Calculated properties

Compound & Space group & System & Functional & Seebeck coefficient at room temperature and an electron concentration of 10²⁰ cm⁻³ in the constant relaxation time approximation [μV/K] & p-type Seebeck coefficient S (CRTA, p = 10²⁰ cm⁻³, T = 300 K) [μV/K] \\
\hline
hexagonal antiperovskite Ba3NSb & - & temperature: 300, doping: 20 & a constant relaxation time in r2SCAN with spin-orbit coupling & -109 & 71 \\
Ba2ZnAs2 & Ibam & temperature: 300, doping: 20 & a constant relaxation time in r2SCAN with spin-orbit coupling & -103 & 238 \\
Ca3SbN & Pm-3m & temperature: 300, doping: 20 & a constant relaxation time in r2SCAN with spin-orbit coupling & -74 & 58 \\
BeGeAs2 & I-42d & temperature: 300, doping: 20 & a constant relaxation time in r2SCAN with spin-orbit coupling & -84 & 95 \\
half-Heusler RhScTe & - & temperature: 300, doping: 20 & a constant relaxation time in r2SCAN with spin-orbit coupling & -211 & 90 \\
tetragonal Ga3Ru & P4_2/mnm, no. 136 & temperature: 300, doping: 20 & a constant relaxation time in r2SCAN with spin-orbit coupling & -163 & 118 \\
sulvanite Cu3VS4 & P-43m & temperature: 300, doping: 20 & a constant relaxation time in r2SCAN & -286 & 210 \\